{"formula": "PtTa2S2Se4", "case": "P substituting for Se (3-fold site) in a sheet, 25% P doping", "xc": "SOGGA", "remark": "doubtful", "vacuum work function [eV]": 5.33}
{"formula": "Zr4CuP", "sg": "P4/mcc", "case": "S substituting for P, substituted fraction x = 1/4", "xc": "HISS", "electronic density of states near the Fermi level (within about 0.4 eV) [states/eV per atom]": 0.615}
{"formula": "BaPbSrCaTe4", "sg": "P2/m", "xc": "DFT (r2SCAN)", "transverse sound velocity vt of the polycrystalline aggregate [km/s]": 1.964, "Debye characteristic temperature from elastic data [K]": 194.0}
{"formula": "HfNbInC", "sg": "P-3m1", "case": "(11-20)-oriented surface, 8.1-Å-thick slab", "xc": "HSE12s", "electronic density of states near the Fermi level (within about 0.2 eV) [states/eV per atom]": 0.540}
{"formula": "La2PdCu3Sn4", "sg": "C222", "xc": "vdW-DF3-opt1", "electronic density of states near the Fermi level (within about 0.4 eV) [states/eV per atom]": 0.448}
{"formula": "Mo5Al3", "sg": "I4/mcm", "case": "(001)-oriented surface, 8.8-Å-thick slab", "xc": "hybrid DFT (HSE06)", "remark": "doubtful: it includes the strain energy of another functional's geometry", "surface energy per unit area [J/m²]": 2.44}
{"formula": "TiNb2Si2", "sg": "P4/mbm", "case": "Al substituting for Si, substituted fraction x = 1/12", "xc": "r²SCAN+SOC", "electronic density of states near the Fermi level (within about 0.4 eV) [states/eV per atom]": 0.305}
{"formula": "TaNb2Mo3", "sg": "Cmmm", "case": "Hf substituting for Mo (next to 4 Mo and 4 Nb), substituted fraction x = 1/12", "xc": "r²SCAN+rVV10", "ΔE_sub [eV]": 0.45}